Simulation summary

According to optPBE-vdW, IrNb7 in No. 166 has a theoretical Eg of 0.00 eV.
At the DFT (r2SCAN) level, C6Mo2Si3V in No. 156 shows a formation energy of 0.09 eV atom⁻¹.
According to DFT-PBEsol, BaBi2In2O7 in R32 has a volume per atom of 20.8 Å3/atom.
At the DFT-PBEsol level, Cs2H5In in No. 123 shows a bulk modulus B of 17 GPa.
According to optB86b-vdW, Co3Si in No. 221 (ferromagnetic (111) planes stacked antiferromagnetically) has a net magnetization of 0.00 Bohr magnetons per atom.
According to DFT-PBEsol, HgPbF6 in P-3 has a volume per atom of 19.7 Å3/atom.
According to DFT (r2SCAN), CaMg2La in Fm-3m has an average DOS within approximately ±0.2 eV of the Fermi level of 0.858 states/eV per atom and a ⟨vF⟩ of 3.859 10⁵ m/s.
At the DFT-PBEsol level, InGaAlSb3 in Cm (+1.5% uniaxial strain along [001]) shows a lowest ω_opt(Γ) (< 0 if imaginary) of 44.59 cm-1.
At the DFT (LDA) level, C10H8Br2Fe in P21 (at 1 GPa) shows a theoretical smallest direct gap of 2.719 eV.
According to DFT (r2SCAN), ScVTa2O8 in P2 (+3% biaxial strain in the (001) plane, other dimensions held) has a net magnetization of 0.17 Bohr magnetons per atom.
According to r2SCAN+D3(BJ), B5Ga3N5P3 in No. 156 has a volume per atom of 10.9 Å3/atom.
At the DFT-PBEsol level, OSe2SiSr in No. 19 shows a formation energy of -1.83 eV atom⁻¹.
According to hybrid DFT (HSE06), Sc2PdSi2 in C2/m (+1.2% uniaxial strain along [001]) has a theoretical Eg of 0.00 eV.
According to hybrid DFT (HSE06), BaMnP2V in No. 119 (-0.75% equibiaxial strain in (001)) (remark: doubtful) has a net magnetization of 0.40 Bohr magnetons per atom.
At the PBEsol+DMFT level, HgV in No. 11 shows a max. long-lived d moment (PM state) of 0.552 μB, a max. d-shell μ_inst of 2.014 μB and a quasiparticle mass renormalisation of 1.550.
At the MS1 level, C2TiZr2 in No. 71 shows an average DOS within approximately ±0.2 eV of the Fermi level of 0.494 states/eV per atom.
At the DFT-PBEsol level, Au3S4Zr in No. 215 shows an average DOS within approximately ±0.2 eV of the Fermi level of 0.870 states/eV per atom, a Hill shear modulus of 14.75 GPa, a polycrystalline Young's modulus (Hill) of 38.21 GPa, a C11 of 70.10 GPa, a C12 of 11.54 GPa and a C44 of 8.97 GPa.
At the DFT-PBEsol level, O8VW3 in No. 44 shows an average DOS within approximately ±0.4 eV of the Fermi level of 0.339 states/eV per atom.
At the LDA (VWN) level, Fe2Te3Tl in No. 63 (FM configuration) shows an average DOS within approximately ±0.4 eV of the Fermi level of 0.827 states/eV per atom, a DOS spin polarization near EF of -9.34 % and a maximum atom-resolved spin moment of 1.600 μB.
At the rVV10 level, C4H2N2Te4 in No. 14 (at p = 4.5 GPa) shows an average DOS within approximately ±0.4 eV of the Fermi level of 0.315 states/eV per atom.
At the HSE12 level, InO3Sn in No. 162 (-0.8% equibiaxial strain in (0001)) shows a theoretical Eg of 2.67 eV.
According to DFT (r2SCAN), C4CrHfTa2 in No. 12 has a density of 11.99 g/cc, an average distance from each atom to its closest neighbor of 2.176 angstrom, a length of lattice vector a of 10.44 angstrom, a lattice parameter b of 3.161 angstrom, a c of 5.461 angstrom and an angle β between the conventional lattice vectors a and c of 100.0 °.
At the RS-DDH level, CaSnTeO6 in P312 (+1% uniaxial strain along [1-100]) shows a theoretical Eg of 5.64 eV.
According to PET-OMat-S (machine-learned potential), Hg3SeTe2 in No. 119 (at p = 2 GPa) (remark: without LO-TO splitting) has a highest phonon wavenumber at q = 0 (without LO–TO splitting) of 149 cm-1.